rutile SnO2 [P42/mnm], Rh on Sn's site, charge +1, spin 1, about D2h symmetry, nucleus: Sn with 6 O at 2.05 to 2.13 Å, 3.73 Å from the atom with the most spin, mean of 4 alike by r2SCAN on HSE06 geometries (remark: the isotropic part lacks core polarization) → isotropic ¹¹⁹Sn hyperfine coupling constant A<sub>iso</sub> 19.6 MHz, ¹¹⁹Sn dipolar hyperfine coupling T (A∥ = a<sub>iso</sub> + 2T) 0.48 MHz